Calculated properties

With r²SCAN, we obtain for hexagonal Ga2Au3Ba (P6/mmm, #191) a softest optical mode frequency at q = 0 (negative if unstable) of 28.69 cm^-1.
With r²SCAN, we obtain for orthorhombic Pb3BaSe4 (Cmmm, #65) (remark: doubtful) an electron effective mass m* of 0.17 mₑ.
With r²SCAN, we obtain for Cd5SeTe4 (I-4m2) an a-axis lattice constant of 4.586 Å, a c lattice constant of 32.23 Å, a crystal density of 5.641 g/cm^3 and a mean nearest-neighbour (NN) spacing of 2.790 Å.
Calculations on In2Sc3P5 (C2/m) with PET-OMAD-S (machine-learned potential) yield a G_Hill of 42.09 GPa, an aggregate Young's modulus Y (VRH) of 109.4 GPa, a highest phonon frequency at q = 0 for the cell used in the calculation of 310.6 cm^-1, a Hill-averaged Poisson ratio of 0.300, a longitudinal wave velocity of the polycrystalline aggregate of 5.737 km/s and a polycrystalline transverse sound velocity of 3.067 km/s.
Calculations on cubic InZnAgPd (F-43m, #216) with HSE06 yield a calculated band-gap energy of 0.00 eV.
Calculations on tetragonal MgBaGeSe4 (P4/nbm, #125) with PET-OMAD-S+D3(BJ) (machine-learned potential) yield an elastic constant C44 of 3.40 GPa, a Hill-averaged Poisson ratio of 0.349, a longitudinal wave velocity of the polycrystalline aggregate of 2.937 km/s, a polycrystalline transverse sound velocity of 1.416 km/s and a Debye temperature derived from elastic moduli of 155.8 K.
Calculations on Lu2C3N6 (R32) (+1.5% biaxial strain in the (10-10) plane) with PBEsol yield a calculated minimum direct band gap of 3.571 eV.
Calculations on hexagonal GaRuY (P-62m, #189) (at the lattice parameters of ScRuGa) with PBEsol yield a N(E) within ~0.2 eV of EF of 0.624 states/eV per atom.